{"compound": "In2 S2 Te1", "space_group": "I41md", "system": "carriers: electrons", "method": "PBEsol, with HSE06's band energies", "electron mobility from full matrix elements, along the best axis [cm²/(V s)]": 230, "electron mobility in the basal plane, where the crystal is tetragonal, trigonal or hexagonal [cm²/(V s)]": 200, "electron mobility along c, where the crystal is tetragonal, trigonal or hexagonal [cm²/(V s)]": 230, "weighted electron mobility, the mobility times the density-of-states mass to the power 3/2 [cm²/(V s)]": 32, "momentum relaxation time of electrons [fs]": 34, "size of the Seebeck coefficient with 10¹⁸ electrons per cm³, by that model [μV/K]": 300}
{"compound": "Si3P4", "space_group": "I-42m", "system": "carriers: electrons", "method": "PBEsol, with HSE06's band energies", "electron mobility from full matrix elements, along the best axis [cm²/(V s)]": 400, "electron mobility in the basal plane, where the crystal is tetragonal, trigonal or hexagonal [cm²/(V s)]": 150, "electron mobility along c, where the crystal is tetragonal, trigonal or hexagonal [cm²/(V s)]": 400, "weighted electron mobility, the mobility times the density-of-states mass to the power 3/2 [cm²/(V s)]": 250, "momentum relaxation time of electrons [fs]": 80, "size of the Seebeck coefficient with 10¹⁸ electrons per cm³, by that model [μV/K]": 430}
{"compound": "In2GaN3", "space_group": "Cmc21", "system": "carriers: electrons", "method": "PBEsol, with HSE06's band energies", "electron mobility from full matrix elements, along the best axis [cm²/(V s)]": 3900, "weighted electron mobility, the mobility times the density-of-states mass to the power 3/2 [cm²/(V s)]": 140, "momentum relaxation time of electrons [fs]": 250, "size of the Seebeck coefficient with 10¹⁸ electrons per cm³, by that model [μV/K]": 190, "acoustic phonons' share of the electrons' resistance, to the nearest 5% [%]": 20, "electrons' density-of-states mass on HSE06's bands [mₑ]": 0.12}